First-principles data

Crystal	Case	Theory	Remark	E_m(P_Mo–V_Mo) along [010] [eV]	E_m(P_Mo–V_Mo) along [1̄00] [eV]	E_m(P_i) along [010], interstitial or interstitialcy [eV]	E_m(P_i) along [1̄00], interstitial or interstitialcy [eV]
P diffusion along the coincidence interface of Mo(001) with TiN(001)	matched at 8:9 surface cells, rotated by 45°, TiN strained by -0.7% and -0.7%	RPBE	the same calculation in r2SCAN missed its lab check; an idealized interface	2.34	2.34	1.96	1.96